Simulation summary

With DD-RSH-CAM, we obtain for aluminum phosphate (space group P3₂) a calculated bandgap of 10.53 eV. In experiments on AlPO4 (phase not stated), the optical gap is 8.1 eV.